formula  symmetry  case  theory  remark  result
monoclinic HgZn3S2Se2  #5  -  HSE06 hybrid DFT  -  calculated Eg 2.1 eV
tetragonal In2BP3(100) surface  #119  film thickness 3.7 Å  HSE06 hybrid DFT  -  calculated minimum vertical band gap 1.316 eV
trigonal Al5GaP2As4  #156  neutral antisite Ga on the Al sublattice (site 5 of 5), supercell size: 48 atoms, reference: pure elements  DFT-LDA  doubtful: it includes the strain energy of another functional's geometry  formation energy 0.4 eV
tetragonal Al5Rh4Ta  #123  Co dopant on an Al site (site 1 of 3), substituted fraction x = 1/20  PET-OMat-S (machine-learned potential)  -  substitution energy 2.4 eV
corundum-type gallium sesquioxide  -  Nb dopant on a Ga site, substituted fraction x = 1/16  DFT (PBEsol)  doubtful: the moment doesn't fit the electron count, so bands are partly filled on this k-mesh  total magnetic moment per cell 1.482 μB; highest spin magnetic moment among all atomic sites 0.790 μB
tetragonal Zn3Mg5O8  #139  Al dopant on a Mg site (site 2 of 2), substituted fraction x = 1/10  PBEsol+SOC  doubtful  total magnetic moment per cell 0.214 μB; highest spin magnetic moment among all atomic sites 0.046 μB
Nb2IrPdSi2  Pmc21  (010) surface, 22.0 Å film  r2SCAN meta-GGA  -  mean distance to the closest neighbouring atom 2.492 angstrom; separation of the film's two opposite outermost atomic planes 20.55 angstrom; separation of the closest pair of atoms 2.376 angstrom
monoclinic Ag6Au2Mn(001) surface  #12  film thickness 6.0 Å  DFT (PBEsol)  doubtful  mean density of states in a window of roughly ±0.2 eV centred on EF 0.436 states/eV per atom; DOS spin polarization near EF -27.18 %
LaYAl2  P4/mmm  (110) surface, 15.5 Å film  DFT (PBEsol)  -  γ_surf 1.1 J/m^2
monoclinic SnNiAuIn(010) surface  #12  film thickness 10.3 Å  SOGGA  -  vacuum work function 4.5 eV
tetragonal PtMg2  #140  Tl dopant on a Mg site, substituted fraction x = 1/16  r²SCAN+SOC  -  mean density of states in a window of roughly ±0.4 eV centred on EF 0.304 states/eV per atom
CaYTeSe  R3m  (11-20) surface, 6.3 Å film  DFT (PBEsol)  -  calculated Eg 0.0 eV
trigonal PtHf2S6  #164  neutral antisite Hf on the Pt sublattice, 36-atom simulation cell  DSH  -  calculated widest band gap in the vicinity of the Fermi level 1.512 eV; calculated E_gap (HOMO-LUMO) 1.512 eV
monoclinic AlGaInSb3  #3  Si dopant on an In site, substituted fraction x = 1/4  MS1  -  calculated widest band gap in the vicinity of the Fermi level 0.206 eV; calculated E_gap (HOMO-LUMO) 0.000 eV
SrLaAgSTe2  Cmcm  (010) surface, 21.6 Å film  HSE06 hybrid DFT  -  valence band maximum below the vacuum level 4.2 eV
trigonal AgPt8  #162  -  DFT-LDA  -  mean density of states in a window of roughly ±0.2 eV centred on EF 1.506 states/eV per atom